PET-OMat-S (machine-learned potential) run on CoNiCu5 in Cm (remark: without LO-TO splitting) finished: highest Γ-point phonon frequency = 264 cm^-1
PBEsol run on SrCa3Co2Ag2N2 in Fmmm (remark: without LO-TO splitting) finished: highest Γ-point phonon frequency = 847 cm^-1
r2SCAN+D3(BJ) run on TiSOCl6 in P-1, biaxially strained by -3% in the (001) plane, cell otherwise fixed finished: mean nearest-neighbor separation = 2.031 Å, minimum first-shell distance around S = 1.461 Å, maximum first-shell S–neighbour separation r_max = 1.461 Å
PBEsol run on Sn3Ge2 in Imm2, -1.5% uniaxial strain parallel to [001] finished: mean density of states in a window of roughly ±0.2 eV centred on E_F = 0.090 states/eV per atom, strain energy = 1.112 meV per atom, uniaxial normal stress (compression negative) = -0.724 GPa
PBEsol run on Ge7S6Te in R-3m finished: E_form = -0.2 eV atom⁻¹
r2SCAN run on VCo5Ga6 in Immm, +2% biaxial strain in the (010) plane finished: mean density of states in a window of roughly ±0.4 eV centred on E_F = 0.469 states/eV per atom, DOS spin polarization near E_F = 9.16 %, largest on-site spin moment = 1.749 μ_B
vdW-DF-cx run on TaBAsO in P4/nmm, lattice parameters set to VBAsO values finished: mean density of states in a window of roughly ±0.2 eV centred on E_F = 0.671 states/eV per atom
TASK run on LaGaN2 in P3121, -1.2% uniaxial strain along [0001] finished: harmonic mean of the directional hole effective masses = 1.241 m₀
SevenNet-0 (machine-learned potential) run on RhAgF6 in R-3 (remark: doubtful: it relaxed to a cell whose proportions differ from the given one's by over 8%; without LO-TO splitting) finished: highest Γ-point phonon frequency = 546 cm^-1
PBEsol run on Pb6CdSnSe8 in P2/m, -1.5% uniaxial strain parallel to [100] finished: volume = 27 Å³ per atom
optB88-vdW run on mercurous azide (HgN3) in P2_1/c, under 1.5 GPa finished: CBM effective mass = 1.52 m₀
LDA run on C10H15N3O8 in P1, under 4 GPa (remark: doubtful) finished: CBM effective mass = 5.28 m₀